First-principles data

Al2CCoTa3 in Fd-3m, #227
functional: DFT (r2SCAN)
mass density: 11.56 g cm⁻³
energy relative to competing phases: -44 meV per atom
cohesive energy Ec: 6.81 eV per atom
electronic density of states at the Fermi level N(EF): 0.38 per eV per atom

chalcopyrite CuGaTe2 in I-42d, #122
functional: r2SCAN+rVV10
mean atomic volume: 26.9 A^3/atom

Fe4Ni5 in I4/mmm, #139
functional: DFT (r2SCAN)
net magnetic moment μ: 1.64 μB/atom

Ca5Ac2 in I4/mmm
functional: DFT (r2SCAN)
mass density: 3.52 g cm⁻³
energy relative to competing phases: 7 meV per atom
cohesive energy Ec: 2.49 eV per atom
electronic density of states at the Fermi level N(EF): 1.24 per eV per atom

fresnoite-type Cs2O8V3
functional: r2SCAN+U
E_form: -2.47 eV per atom

Ta2AlC MAX phase in P63/mmc
functional: DFT (r2SCAN)
bulk modulus B: 208 GPa
lab value: bulk modulus 251 GPa (MAX phase)

senarmontite (O3Sb2)
functional: DFT (r2SCAN)
mass density: 5.37 g cm⁻³
energy relative to competing phases: -57 meV per atom
cohesive energy Ec: 4.13 eV per atom
lab value: density 5.5 g/cm³ (senarmontite, 298 K); O3Sb2 (phase not stated): cohesive energy 4.14 eV per atom (heats of formation)

Al2F9Mo in P-3m1, #164
functional: r2SCAN+U
net magnetic moment μ: 0.00 μB/atom

Mn12Ge5 in I4/m, (301) surface
functional: DFT (r2SCAN)
remark: perhaps lowered by a distortion
surface energy γ: 1.33 J/m2

LiSrP in P63/mmc
functional: hybrid DFT (HSE06)
calculated energy gap: 2.08 eV

Cu9Na6O32P8 in P-1, #2
functional: r2SCAN+U
remark: the magnetic order is undecided
net magnetic moment μ: 0.02 μB/atom

BMn2Re in Cmcm, #63
functional: DFT (r2SCAN)
E_form: -0.25 eV per atom

Fe2Cd in Fd-3m, u: 6.6, double counting: fixed, bands: pbesol, kelvin: 600
functional: PBEsol+DMFT at 600 K with U = 6.6 eV and a fixed double counting, paramagnetic
paramagnetic DMFT band gap: 0.0 eV
maximum persistent local magnetic moment along one axis in the paramagnetic state (DMFT): 2.02 μ_B
largest instantaneous local magnetic moment along one axis from DMFT: 2.45 μ_B

Ba3Sr3Bi2N2 in P63/mmc
functional: G₀W₀@r2SCAN
calculated Eg,dir − Eg (G0W0, no excitonic effects): 0.00 eV

P4SiSnZn2 in I-4, #82
functional: the RPA on the bulk modulus (on r2SCAN's orbitals)
RPA bulk modulus: 84.4 GPa

Ga2O4Pb in Ama2, #40
functional: DD-r2SCANH with spin-orbit coupling
calculated energy gap: 5.64 eV